According to r2SCAN molecular dynamics, the recoil ejection of HfF from the surface of reconstructed clean m-HfO2(001) surface, subsequently with O exchanged for 2 F (11.4 per nm²) (single trajectory, E_recoil = 20.23 eV, HfF with its bridging ligands kicked collectively along the outward normal, 2 Hf–O + 4 Hf–F + 1 F–Hf bonds to the surface, Hf depth 1.22 Å below the top atom, cell area 1.06 nm², 0 K, leaving fragment = kicked atoms + ligands still attached − any lost) (remark: may be off, as the trajectory didn't conserve energy well) has a kinetic energy of the leaving fragment in the normal direction, t = 13.36 fs of 17.47 eV, a kinetic energy of the leaving fragment in the normal direction, t = 24.59 fs of 14.30 eV, a kinetic energy of the leaving fragment in the normal direction, t = 39.11 fs of 10.90 eV, a kinetic energy of the leaving fragment in the normal direction, t = 55.69 fs of 7.51 eV, a kinetic energy of the leaving fragment in the normal direction, t = 76.81 fs of 4.70 eV and a kinetic energy of the leaving fragment in the normal direction, t = 101.27 fs of 3.44 eV.